transition-state theory on rev-vdW-DF2//r²SCAN+rVV10 run on SiO₂ (amorphous, F coverage 4.1 nm⁻²), etch step (*O)2SiF2 + CF2(g) → (*O)SiF2-CF2-*O (CF2 inserting into the Si-O back bond; once the site has reacted with 1 HF), at a site with one Si that starts bonded to F at 1.56, F at 1.57, O at 1.60 and O at 1.60 Å, whose 1.60 Å bond breaks, 1.45 nm² cell (remark: r2SCAN+rVV10 missed its lab check on barriers; one patch of a glass that a learned potential made; one site of one small amorphous model; the surface is metastable, as it has a lower form) finished: log10 of the rate of crossing the barrier in s⁻¹ (from the gas at 1 Torr, per free site, 25 °C) = -5.0, log10 of the rate of crossing the barrier in s⁻¹ (from the gas at 1 Torr, per free site, 250 °C) = -2.5, log10 of the rate of crossing the barrier in s⁻¹ (from the gas at 1 Torr, per free site, 600 °C) = -1.0, log10 of the rate constant of crossing the barrier in s⁻¹ (from the adsorbed state, 25 °C) = 2.2, log10 of the rate constant of crossing the barrier in s⁻¹ (from the adsorbed state, 250 °C) = 5.7
transition-state theory on HSE06-D3(BJ)//r²SCAN+rVV10 with a ωB97M-V cluster correction run on C(100)-(2×1) diamond surface bearing two H per surface dimer, one on each atom, etch step (*C)2(*CH)CH + HF(g) → (*C)2CHF + *CH2 (HF breaking the C-C dimer bond), 1.01 nm² cell (remark: r2SCAN+rVV10 missed its lab check on barriers) finished: log10 of the rate of crossing the barrier in s⁻¹ (from the gas at 1 Torr, per free site, 25 °C) = -46.0, log10 of the rate of crossing the barrier in s⁻¹ (from the gas at 1 Torr, per free site, 250 °C) = -24.7, log10 of the rate of crossing the barrier in s⁻¹ (from the gas at 1 Torr, per free site, 600 °C) = -13.3, log10 of the rate constant of crossing the barrier in s⁻¹ (from the adsorbed state, 25 °C) = -39.4
transition-state theory on HSE06-D3(BJ)//r²SCAN+rVV10 run on Cl-terminated Si(100)-(2×1) (one Cl per dimer atom), etch step Cl2(g) → Cl (held as an anion, near the surface but with no covalent bond to it) + Cl (on the site's own Si and its neighbour Ge), with the surface's Si-Ge parted (the first reaction of Cl2 near the Si-Ge back bond of (*Ge)2(*GeCl)SiCl; Ge in place of three of the site's Si neighbours), 1.18 nm² cell (remark: r2SCAN+rVV10 missed its lab check on barriers; another bond may react more easily) finished: log10 of the rate of crossing the barrier in s⁻¹ (from the gas at 1 Torr, per free site, 25 °C) = -7.8, log10 of the rate of crossing the barrier in s⁻¹ (from the gas at 1 Torr, per free site, 250 °C) = -3.4, log10 of the rate of crossing the barrier in s⁻¹ (from the gas at 1 Torr, per free site, 600 °C) = -0.9, log10 of the rate constant of crossing the barrier in s⁻¹ (from the adsorbed state, 25 °C) = -1.1, log10 of the rate constant of crossing the barrier in s⁻¹ (from the adsorbed state, 250 °C) = 4.4
transition-state theory on RPBE//r²SCAN+rVV10 run on (-111) surface of monoclinic HfO₂, hydroxylated with 2.3 terminal and 2.3 bridging OH per nm², reaction O-H* + GeBr4 → O-GeBr3* + HBr (first ligand exchange), 1.31 nm² cell (remark: r2SCAN+rVV10 missed its lab check on barriers; other bonds change too) finished: log10 of the rate of crossing the barrier in s⁻¹ (from the gas at 1 Torr, per free site, 200 °C) = -9.6, log10 of the rate of crossing the barrier in s⁻¹ (from the gas at 1 Torr, per free site, 300 °C) = -7.9, log10 of the rate of crossing the barrier in s⁻¹ (from the gas at 1 Torr, per free site, 400 °C) = -6.7
transition-state theory on rev-vdW-DF2//r²SCAN+rVV10 run on α-Al₂O₃(0001) hydroxylated to 15.3 bridging OH/nm², reaction O-H* + SiH3Cl → O-SiH3* + HCl (first ligand exchange), 1.37 nm² cell (remark: r2SCAN+rVV10 missed its lab check on barriers) finished: log10 of the rate of crossing the barrier in s⁻¹ (from the gas at 1 Torr, per free site, 100 °C) = -3.1, log10 of the rate of crossing the barrier in s⁻¹ (from the gas at 1 Torr, per free site, 200 °C) = -2.2, log10 of the rate of crossing the barrier in s⁻¹ (from the gas at 1 Torr, per free site, 300 °C) = -1.5, log10 of the rate of crossing the barrier in s⁻¹ (from the gas at 1 Torr, per free site, 400 °C) = -1.1, log10 of the rate constant of crossing the barrier in s⁻¹ (from the adsorbed state, 100 °C) = 2.9, log10 of the rate constant of crossing the barrier in s⁻¹ (from the adsorbed state, 200 °C) = 4.8
transition-state theory on RPBE//r²SCAN+rVV10 run on 2×2 adatom structure of clean Ge(111), reaction SiH2Br2(g) → SiH2Br* + Br* (dissociative adsorption; SiH2Br goes to the Ge rest atom and Br to the Ge adatom) at an adatom and the nearest rest atom (bare Ge and bare Ge), 1.66 nm² cell (remark: r2SCAN+rVV10 missed its lab check on barriers) finished: log10 of the rate of crossing the barrier in s⁻¹ (from the gas at 1 Torr, per free site, 300 °C) = -4.5, log10 of the rate of crossing the barrier in s⁻¹ (from the gas at 1 Torr, per free site, 400 °C) = -3.7, log10 of the rate of crossing the barrier in s⁻¹ (from the gas at 1 Torr, per free site, 500 °C) = -3.1
transition-state theory on r²SCAN+rVV10 run on otherwise H-covered GaN(0001), strained by −1.5% in its plane, reaction NH3(g) + CH3* → NH2* + CH4(g) (exchange with a surface group; the molecule's H atom bonds to the surface group's C atom, and the rest of the molecule stays on the surface) at a surface Ga atom, H on three top atoms in four, a neighbouring Ga bears H, 1.02 nm² cell (remark: not checked against measurements) finished: log10 of the rate of crossing the barrier in s⁻¹ (from the gas at 1 Torr, per free site, 700 °C) = 4.2, log10 of the rate of crossing the barrier in s⁻¹ (from the gas at 1 Torr, per free site, 900 °C) = 3.9, log10 of the rate of crossing the barrier in s⁻¹ (from the gas at 1 Torr, per free site, 1100 °C) = 3.7, log10 of the rate constant of crossing the barrier in s⁻¹ (from the adsorbed state, 700 °C) = 5.9, log10 of the rate constant of crossing the barrier in s⁻¹ (from the adsorbed state, 900 °C) = 7.2, log10 of the rate constant of crossing the barrier in s⁻¹ (from the adsorbed state, 1100 °C) = 8.0
transition-state theory on ωB97M-V//r²SCAN+rVV10 run on β-ZrF₄(100) with one extra ZrF₄ unit, ligand transfer F* + BCl3 → Cl* + BFCl2, which hands Cl to the added Zr atom (originally bonded to 6 F), 1.54 nm² cell (remark: r2SCAN+rVV10 missed its lab check on barriers) finished: log10 of the rate of crossing the barrier in s⁻¹ (from the gas at 1 Torr, per free site, 150 °C) = 3.8, log10 of the rate of crossing the barrier in s⁻¹ (from the gas at 1 Torr, per free site, 250 °C) = 3.3, log10 of the rate of crossing the barrier in s⁻¹ (from the gas at 1 Torr, per free site, 350 °C) = 2.9, log10 of the rate constant of crossing the barrier in s⁻¹ (from the adsorbed state, 150 °C) = 12.0
transition-state theory on rev-vdW-DF2//r²SCAN+rVV10 run on anatase TiO₂(101) without adsorbates, ligand transfer O* + MoF6 → O-MoF5* + F*, which hands F to a top Ti atom (originally bonded to 5 O), 1.55 nm² cell (remark: not checked against measurements; a barrierless path may exist; a lower path may exist) finished: log10 of the rate of crossing the barrier in s⁻¹ (from the gas at 1 Torr, per free site, 150 °C) = 1.1, log10 of the rate of crossing the barrier in s⁻¹ (from the gas at 1 Torr, per free site, 250 °C) = 1.2, log10 of the rate of crossing the barrier in s⁻¹ (from the gas at 1 Torr, per free site, 350 °C) = 1.2, log10 of the rate constant of crossing the barrier in s⁻¹ (from the adsorbed state, 150 °C) = 8.2, log10 of the rate constant of crossing the barrier in s⁻¹ (from the adsorbed state, 250 °C) = 8.9, log10 of the rate constant of crossing the barrier in s⁻¹ (from the adsorbed state, 350 °C) = 9.4
transition-state theory on HSE06-D3(BJ)//r²SCAN+rVV10 run on β-phase Si₃N₄(0001) at coverages of 6.0 NH₂ nm⁻² and 6.0 NH nm⁻², reaction Ta-N-H* + Si2Cl6 → Ta-N-Si(SiCl3)Cl2* + HCl (next cycle's ligand exchange; following N-H* + TaCl5 → N-TaCl4* + HCl and then N-TaCl4* + NH3 → N-TaCl3(NH2)* + HCl and then N-TaCl3(NH2)* + NH3 → N-TaCl2(NH2)2* + HCl and then N-TaCl2(NH2)2* + NH3 → N-TaCl(NH2)3* + HCl and then N-TaCl(NH2)3* + NH3 → N-Ta(NH2)4* + HCl; the grafted Ta is bonded to one NH of the surface; SiCl3 = trichlorosilyl), 1.50 nm² cell (remark: r2SCAN+rVV10 missed its lab check on barriers; a higher saddle may lie on the way) finished: log10 of the rate of crossing the barrier in s⁻¹ (from the gas at 1 Torr, per free site, 400 °C) = 2.5, log10 of the rate constant of crossing the barrier in s⁻¹ (from the adsorbed state, 100 °C) = -2.5, log10 of the rate constant of crossing the barrier in s⁻¹ (from the adsorbed state, 200 °C) = 0.8, log10 of the rate constant of crossing the barrier in s⁻¹ (from the adsorbed state, 300 °C) = 2.9, log10 of the rate constant of crossing the barrier in s⁻¹ (from the adsorbed state, 400 °C) = 4.4
transition-state theory on rev-vdW-DF2//r²SCAN+rVV10 run on β-Ga₂O₃(010) without adsorbates, reaction H2 → H* + H* (dissociative adsorption), 1.37 nm² cell (remark: r2SCAN+rVV10 missed its lab check on barriers) finished: log10 of the rate of crossing the barrier in s⁻¹ (from the gas at 1 Torr, per free site, 100 °C) = 4.1, log10 of the rate of crossing the barrier in s⁻¹ (from the gas at 1 Torr, per free site, 200 °C) = 4.0, log10 of the rate of crossing the barrier in s⁻¹ (from the gas at 1 Torr, per free site, 300 °C) = 3.8, log10 of the rate of crossing the barrier in s⁻¹ (from the gas at 1 Torr, per free site, 400 °C) = 3.8
transition-state theory on rev-vdW-DF2//r²SCAN+rVV10 run on H-terminated Si₀.₅Ge₀.₅(100)-(2×1) surface with one H per dimer atom, etch step Cl2(g) → Cl (on a further Ge) + Cl (on a further Si), with the surface's Si-Ge parted (the first reaction of Cl2 near the Si-Ge dimer bond of (*Ge)2(*GeH)SiH), near the site: one Ge atom starts bonded to H at 1.54, Si at 2.40, Si at 2.41, Si at 2.44 Å, 1.22 nm² cell (remark: r2SCAN+rVV10 missed its lab check on barriers; another bond may react more easily; one random arrangement of the alloy) finished: log10 of the rate of crossing the barrier in s⁻¹ (from the gas at 1 Torr, per free site, 25 °C) = 2.9, log10 of the rate of crossing the barrier in s⁻¹ (from the gas at 1 Torr, per free site, 250 °C) = 2.7, log10 of the rate of crossing the barrier in s⁻¹ (from the gas at 1 Torr, per free site, 600 °C) = 2.7, log10 of the rate constant of crossing the barrier in s⁻¹ (from the adsorbed state, 25 °C) = 8.9, log10 of the rate constant of crossing the barrier in s⁻¹ (from the adsorbed state, 250 °C) = 10.2, log10 of the rate constant of crossing the barrier in s⁻¹ (from the adsorbed state, 600 °C) = 10.9
transition-state theory on r²SCAN+rVV10 run on clean c(4×4)α-reconstructed GaAs(001) surface, reaction H2O(g) → OH* + H* (dissociative adsorption; OH goes to the Ga atom and H to the As atom) at the two atoms of one dimer (bare Ga and bare As), the dimer is the middle one of its block, 1.28 nm² cell (remark: this method missed its lab check on barriers) finished: log10 of the rate of crossing the barrier in s⁻¹ (from the gas at 1 Torr, per free site, 400 °C) = -1.7, log10 of the rate of crossing the barrier in s⁻¹ (from the gas at 1 Torr, per free site, 550 °C) = -0.9, log10 of the rate of crossing the barrier in s⁻¹ (from the gas at 1 Torr, per free site, 700 °C) = -0.3, log10 of the rate constant of crossing the barrier in s⁻¹ (from the adsorbed state, 400 °C) = 3.0, log10 of the rate constant of crossing the barrier in s⁻¹ (from the adsorbed state, 550 °C) = 4.7, log10 of the rate constant of crossing the barrier in s⁻¹ (from the adsorbed state, 700 °C) = 5.8
transition-state theory on ωB97M-V//r²SCAN+rVV10 run on pristine TiO₂-terminated (001) facet of SrTiO₃ in its tetragonal phase, etch step CHF3(g) → CHF2 (on 1 O and 1 Ti) + F (on 1 Ti) (CHF3 breaking its C-F bond), 1.21 nm² cell (remark: not checked against measurements) finished: log10 of the rate of crossing the barrier in s⁻¹ (from the gas at 1 Torr, per free site, 25 °C) = -14.1, log10 of the rate of crossing the barrier in s⁻¹ (from the gas at 1 Torr, per free site, 250 °C) = -7.5, log10 of the rate of crossing the barrier in s⁻¹ (from the gas at 1 Torr, per free site, 600 °C) = -3.8, log10 of the rate constant of crossing the barrier in s⁻¹ (from the adsorbed state, 25 °C) = -12.9, log10 of the rate constant of crossing the barrier in s⁻¹ (from the adsorbed state, 250 °C) = -2.1, log10 of the rate constant of crossing the barrier in s⁻¹ (from the adsorbed state, 600 °C) = 3.7
transition-state theory on HSE06-D3(BJ)//r²SCAN+rVV10 run on YF3(010), ligand transfer F* + HCl → Cl* + HF, which hands Cl to a top Y atom (originally bonded to 8 F), 1.66 nm² cell (remark: r2SCAN+rVV10 missed its lab check on barriers; a lower path may exist) finished: log10 of the rate of crossing the barrier in s⁻¹ (from the gas at 1 Torr, per free site, 150 °C) = 1.5, log10 of the rate of crossing the barrier in s⁻¹ (from the gas at 1 Torr, per free site, 250 °C) = 1.6, log10 of the rate of crossing the barrier in s⁻¹ (from the gas at 1 Torr, per free site, 350 °C) = 1.7, log10 of the rate constant of crossing the barrier in s⁻¹ (from the adsorbed state, 150 °C) = 6.5, log10 of the rate constant of crossing the barrier in s⁻¹ (from the adsorbed state, 250 °C) = 7.6, log10 of the rate constant of crossing the barrier in s⁻¹ (from the adsorbed state, 350 °C) = 8.4
transition-state theory on ωB97M-V//r²SCAN+rVV10 run on clean GaAs(110), reaction AsH3(g) → AsH2* + H* (dissociative adsorption; AsH2 goes to the Ga atom and H to the P atom) at two bonded surface atoms (bare Ga and bare P), 1.35 nm² cell (remark: r2SCAN+rVV10 missed its lab check on barriers; the saddle may be that of another motion) finished: log10 of the rate of crossing the barrier in s⁻¹ (from the gas at 1 Torr, per free site, 400 °C) = -1.6, log10 of the rate of crossing the barrier in s⁻¹ (from the gas at 1 Torr, per free site, 550 °C) = -0.9, log10 of the rate of crossing the barrier in s⁻¹ (from the gas at 1 Torr, per free site, 700 °C) = -0.4, log10 of the rate constant of crossing the barrier in s⁻¹ (from an intermediate, 400 °C) = 3.7, log10 of the rate constant of crossing the barrier in s⁻¹ (from an intermediate, 550 °C) = 5.2, log10 of the rate constant of crossing the barrier in s⁻¹ (from an intermediate, 700 °C) = 6.3
transition-state theory on RPBE//r²SCAN+rVV10 run on hydroxylated (111) surface of bixbyite-type In₂O₃, bearing 3.4 bridging OH groups per square nanometre, reaction O-H* + SnI4 → O-SnI3* + HI (first ligand exchange), 1.78 nm² cell (remark: r2SCAN+rVV10 missed its lab check on barriers; a lower path may exist; the saddle may be that of another motion) finished: log10 of the rate of crossing the barrier in s⁻¹ (from the gas at 1 Torr, per free site, 200 °C) = -15.8, log10 of the rate of crossing the barrier in s⁻¹ (from the gas at 1 Torr, per free site, 300 °C) = -12.9, log10 of the rate of crossing the barrier in s⁻¹ (from the gas at 1 Torr, per free site, 400 °C) = -10.8